| Crystal | Symmetry | Functional | Ti local moment [Bohr magnetons] |
|---|---|---|---|
| ZnPtTi | P-62m, #189 | DFT (r2SCAN) | 0.41 |